Calculated properties

compound	symmetry	case	method	remark	result
HfZr2TiO8	I-42m	+3% uniaxial strain along [100]	PBE0	-	calculated smallest direct gap 5.920 eV
Ag$_{2}$CO$_{3}$ (disilver carbonate)	P2$_{1}$/m	+3% biaxial strain in the (100) plane	PBEsol	without LO-TO splitting	highest zone-center phonon frequency 1482 cm⁻¹
TiAlO3	R3c	on the lattice of AlInO3	LDA	-	density of states within about 0.2 eV of the Fermi level 0.553 states/eV per atom; spin polarisation near the Fermi level 98.26 %; largest spin moment on one atom 0.691 μB
ordered WS$_{0.25}$Se$_{1.75}$	Cm	+3% uniaxial strain along [100], other dimensions held	LDA	-	energy relative to the unstrained cell 3.187 meV/atom; uniaxial stress, positive in tension 1.518 GPa
Pb$_{2}$FeTaO$_{6}$ (lead ferrotantalate)	Fm$\bar{3}$m	spins ferromagnetic	PBEsol	doubtful	formation energy -1.77 eV per atom
La$_{2}$ScAlO$_{6}$	I4/m	+0.8% biaxial strain in the (001) plane	PBE	-	hole mass (harmonic mean over directions) 1.082 m_e
Cs$_{2}$BiSbTe$_{4}$	C2/m	-	PBEsol	-	formation energy -0.57 eV per atom
Nb (columbium)	-	-	WC	-	density of states within about 0.2 eV of the Fermi level 1.472 states/eV per atom; mean Fermi velocity 5.759 10⁵ m/s